Simulation summary

MPB, on r2SCAN with the gap of HSE06 gives AgZnSiTe3 (P2_1/c) a smallest distance between the centers of two waveguides for 1550 nm light of 1269 nm.
MPB, on r2SCAN+rVV10 with the gap of HSE06 predicts that OsV2N6H6 (P63/mcm) has a smallest distance between the centers of two waveguides for 1550 nm light of 1018 nm.
MPB, on r2SCAN with the gap of HSE06 predicts that AgCuSb2Se4 (P-1) has a smallest distance between the centers of two waveguides for 1550 nm light of 869 nm.
MPB, on r2SCAN with the gap of HSE06 gives LiHfPtGa (F-43m) a smallest distance between the centers of two waveguides for 1550 nm light of 841 nm.
MPB, on r2SCAN+rVV10 with the gap of HSE06 gives HgMo3Se6 (C2/m) a smallest distance between the centers of two waveguides for 1550 nm light of 832 nm.
MPB, on r2SCAN+rVV10 with the gap of HSE06 predicts that Li3Zr2TiRh3Sn2Ge (I-4m2) has a smallest distance between the centers of two waveguides for 1550 nm light of 771 nm.
MPB, on r2SCAN+D4 with the gap of HSE06 gives 2H-MoTe2 (P63/mmc) (gap: HSE06, wavelength: 1550, height: 310) a smallest distance between the centers of two waveguides for 1550 nm light of 745 nm.
MPB, on r2SCAN+rVV10 with the gap of HSE06 gives Zn6Ga2Sb4Te5 (P21) (gap: HSE06, wavelength: 1550, height: 310) a smallest distance between the centers of two waveguides for 1550 nm light of 1113 nm.
MPB, on r2SCAN with the gap of HSE06 predicts that CuGaGeSiAsP3 (P1) has a smallest distance between the centers of two waveguides for 1550 nm light of 995 nm.
MPB, on r2SCAN with the gap of HSE06 gives AgCuZnSiTe4 (Pc) (gap: HSE06, wavelength: 1550, height: 310) a smallest distance between the centers of two waveguides for 1550 nm light of 1218 nm.
MPB, on r2SCAN+rVV10 with the gap of HSE06 predicts that Hg3Re8Se16 (P-1) has a smallest distance between the centers of two waveguides for 1550 nm light of 868 nm.